Computed values

| formula | space group | case | functional | remark | ΔE vs. lowest-energy terrace site [eV] |
|---|---|---|---|---|---|
| Ru (ruthenium) | P6<sub>3</sub>/mmc | B adatom on the (0001) surface, unreconstructed, B step (close-packed, triangular microfacet) on vicinal (01-19), mean terrace width 10.5 Å, alternating A and B steps, one B per 8.1 Å of step, B at the step in an hcp hollow bonded to 1 Ru of the step foot and 2 Ru of the terrace | GGA-PBEsol | not checked against measurements | -0.27 |